Simulation summary

With RPBE on r²SCAN+rVV10 geometries, we obtain for a short-circuited W(110)/Hf0.5Zr0.5O2(001)/W(110) capacitor with a polar Pca2_1 film (8 cation planes thick, ordered alloy, bcc W strained to fit the film, abrupt single-domain model, polarization counted from cubic fluorite, with 1/2 H added for each outermost cation at its top interface, at the bottom electrode) (remark: the same calculation in r2SCAN+rVV10 missed its lab check; includes any change in the interface's bonding) a change in electron barrier height on polarisation reversal (pointing away from the electrode minus towards it) of -0.47 eV.